Te3 W1 [No. 14] by r2SCAN+rVV10 → layer thickness between outermost nuclei 4.22 Å, layer spacing in the crystal 7.29 Å, shortest contact between layers 3.85 Å
CuFe₀.₅Ga₀.₅S₂ [No. 122], random-alloy phase by r2SCAN meta-GGA → mean nearest neighbour distances (Ga–S) 2.29 Å, mean nearest neighbour distances (Fe–S) 2.27 Å
EuRh2P2 [I4/mmm], neutral Rh vacancy, Rh-rich by r2SCAN meta-GGA → formation energy 1.08 eV
Cs₃SbS₄·H₂O(001) slab [No. 14], Cs termination above S, from the bulk band edges by HSE06 hybrid DFT → electron affinity 1.61 eV
Ga2TeSe4 [I4/m], P on Se's site by r2SCAN+rVV10 with HSE06 band edges → unpaired electrons (charge +1) 0.00, unpaired electrons (charge 0) 1, unpaired electrons (charge -1) 0.00
K3 Na1 O6 Th2 [No. 15], O-site N (NO), Wyckoff position 8f (0.15, 0.27, 0.65) by r2SCAN with HSE06 band edges → transition level above valence band (+1/0) 1.20 eV, transition level below conduction band (+1/0) 4.06 eV, transition level above valence band (0/-1) 2.56 eV, transition level below conduction band (0/-1) 2.71 eV
Mn2 O6 Ti1(10-11) slab [No. 162], O termination above O and Mn by r2SCAN+U → filled surface states above valence top 0.25 eV, empty surface states below conduction bottom 0.12 eV, tensile surface stress averaged over directions 1.0 N/m
Ca5Al2Sb6 [Pbam], Al vacancy by r2SCAN+rVV10 with HSE06 band edges → unpaired electrons (charge +1) 0.00, unpaired electrons (charge 0) 1, unpaired electrons (charge -1) 0.00
AgCuZnSiTe4 [I-4], Te vacancy, in the growth that favours it most by r2SCAN+rVV10 with HSE06 band edges → formation energy with Fermi level at valence band top (charge +1) 2.77 eV, formation energy with Fermi level at valence band top (charge 0) 2.22 eV, formation energy with Fermi level at valence band top (charge -1) 3.11 eV, formation energy with Fermi level at valence band top (charge -2) 3.66 eV
InSb₀.₃₇₈As₀.₆₂₂ [No. 216], random-alloy phase by r2SCAN+rVV10 → formation energy -0.28 eV per atom
2H-MoS2 [P63/mmc], interstitial W by r2SCAN+rVV10 with HSE06 band edges (remark: further charges may be stable) → unpaired electrons (charge +3) 3, unpaired electrons (charge -2) 0.00
Li1 O6 Ru1 Sr3(11-20) slab [No. 167], 2 Sr termination above 2 O, from the bulk band edges by HSE06 hybrid DFT → electron affinity 1.21 eV
ordered Sn₀.₂₅Ge₀.₇₅O₂ [No. 71], Sn-site Al (AlSn) by r2SCAN with HSE06 band edges (remark: further charges may be stable) → unpaired electrons (charge 0) 1, unpaired electrons (charge -1) 0.00
Cl2 Pt1 S2 [No. 12] by HSE06 hybrid DFT → calculated layer band gap 1.42 eV
Al1 Na1 O4 Si1 [No. 29], interstitial H atom (Hᵢ) by HSE06 hybrid DFT → transition level above valence band (+1/-1) 4.70 eV, transition level below conduction band (+1/-1) 1.82 eV
Mg6 O8 Zr1 [No. 225], O-site Cl (ClO), Wyck. 24e, frac. coords [0.24, 0, 0] by r2SCAN with HSE06 band edges (remark: further charges may be stable; The perfect crystal gains by a distortion that a defect or a carrier set off in another calculation, so it is probably unstable at 0 K, and these numbers are for the undistorted form) → transition level above valence band (+1/0) 4.54 eV, transition level below conduction band (+1/0) 1.67 eV